First-principles data

A gallium-vacancy complex (VGe–GaGe) in Ge (at the measured lattice, charge -1, atom: Ga with 3 Ge at 2.42 Å, part of the defect) was studied in r2SCAN ΔSCF (remark: such values missed their lab check, which had only other elements; the ground state's spin is unsure; one k-point can split like atoms by about 0.3 eV), where its initial-state term of ΔEB(Ga 2p) (reference: Ga on the Ge site, defect charge -1) equals 0.60 eV.